First-principles data

In4AlP4Sb (Imm2, no. 44), under biaxial strain of +3% in the (001) plane | r²SCAN | median energy of the optical transitions: 4.125 eV | energy relative to the unstrained cell: 12.80 meV/atom | mean in-plane stress, positive in tension: 2.542 GPa